all-amorphous ZrO₂-on-Al₂O₃ stack, Zr atom (bonded to 6 O at 1.94 to 2.49 Å; 2.6 Å from the defect's centre; 0.5 Å into the amorphous ZrO2 from the interface) at an O vacancy (charge +2; 2.0 Å into the amorphous Al2O3 from the interface) in a stack
functional: r²SCAN ΔSCF on HSE06 geometries
remark: atoms' shifts narrowly missed their lab check; one small model of the interface; includes a wider rearrangement of the stack
Zr 3d BE shift (reference: mean peak position inside the amorphous ZrO₂, defect absent): 0.40 eV

all-amorphous Hf₀.₅Zr₀.₅O₂-on-SiO₂ stack, Zr atom (bonded to 5 O at 1.94 to 2.16 Å; 2.0 Å from the defect's centre; 1.3 Å into the amorphous Hf0.5Zr0.5O2 from the interface) at an O vacancy (charge +2; 0.3 Å into the amorphous Hf0.5Zr0.5O2 from the interface) in a stack
functional: HSE06 ΔSCF
remark: atoms' shifts narrowly missed their lab check; one small model of the interface; includes a wider rearrangement of the stack; atoms move off their sites
Zr 3d binding energy shift with respect to the same atom without the defect: 1.08 eV